We ran PET-OMat-S+D3(BJ) (machine-learned potential) on BiSbSe2Te in P2/m and found that its formation energy is -0.25 eV per atom.
When ordered Sn0.5Ge0.5O2 in P21/c is calculated with r2SCAN meta-GGA (remark: doubtful: it includes the strain energy of another functional's geometry), the formation energy is -1.75 eV per atom.
When ScVAs2Br2 in Pm is calculated with rev-vdW-DF2 (remark: doubtful: it includes the strain energy of another functional's geometry), the formation energy is -0.84 eV per atom.
When a sheet of Bi2InSbTe6 in Pm (1 layer) is calculated with MACE-MPA-0+D3(BJ) (machine-learned potential), the formation energy is -0.13 eV per atom.
We ran MACE-MPA-0 (machine-learned potential) on K3TaO8 in I-42m and found that its formation energy is -1.62 eV per atom.
We ran rev-vdW-DF2 on SiGe in P3m1 (remark: doubtful: it includes the strain energy of another functional's geometry) and found that its formation energy is 0.03 eV per atom.
We ran DFT-LDA on ordered Sc0.5Al0.5N in C2/m and found that its formation energy is -1.89 eV per atom.
We ran r²SCAN+rVV10 on TaVMo2O11 in R3m (remark: doubtful: it includes the strain energy of another functional's geometry) and found that its formation energy is -2.40 eV per atom.
We ran GGA-PBEsol on NiAs-type zirconium monotelluride and found that its formation energy is -0.94 eV per atom.
When LiBeP in P4/nmm is calculated with PBE+D3(BJ) (remark: doubtful: it includes the strain energy of another functional's geometry), the formation energy is -0.62 eV per atom.
We ran r2SCAN meta-GGA on ZrHf2Ta2N5 in Imm2 (remark: doubtful: it includes the strain energy of another functional's geometry) and found that its formation energy is -1.53 eV per atom.
We ran r2SCAN meta-GGA on ordered Ba0.5Sr0.5Hf0.5Ti0.5O3 in Pmm2 and found that its formation energy is -3.53 eV per atom.
We ran GGA-PBEsol on Nb3B2 in P4/mbm (remark: doubtful: it includes the strain energy of another functional's geometry) and found that its formation energy is -0.68 eV per atom.
We ran MACE-MPA-0 (machine-learned potential) on vanadium disulfide (VS2) in P-3m1 (remark: doubtful: it includes the strain energy of another functional's geometry) and found that its formation energy is -0.81 eV per atom.
When B20 CoSi in P213 is calculated with SevenNet-l3i5+D3(BJ) (machine-learned potential), the formation energy is -0.76 eV per atom. As measured, it has a formation enthalpy of -24 kcal/mol (FeSi type).
When NiHgAl4 in R-3m is calculated with MACE-MPA-0 (machine-learned potential), the formation energy is -0.19 eV per atom.